- Ta-Fe-Al compound Ta2FeAl3 (P63/mmc): r²SCAN avg. Bader charge (Ta) 0.38 e, avg. Bader charge (Fe) -2.59 e
- F5Fe3O (Pmn21): r2SCAN+U avg. Bader charge (Fe) 1.74 e, avg. Bader charge (O) -1.22 e, avg. Bader charge (F) -0.80 e